First-principles data

ordered Sn0.1Si0.9 (Imm2, orthorhombic) by GFN1-xTB (tight binding) => polycrystalline shear wave velocity 3.922 km s⁻¹, Debye temperature Θ_D from the average sound velocity 459.5 K
AlGaPSb (Pmm2, orthorhombic) by DFT (LDA) => polycrystalline shear wave velocity 2.997 km s⁻¹, Debye temperature Θ_D from the average sound velocity 343.8 K
GeSi13 (R3) by DFT-r2SCAN => polycrystalline shear wave velocity 5.157 km s⁻¹, Debye temperature Θ_D from the average sound velocity 621.9 K
PdNi (P-6m2, hexagonal) by DFT-PBEsol => polycrystalline shear wave velocity 2.429 km s⁻¹, Debye temperature Θ_D from the average sound velocity 348.4 K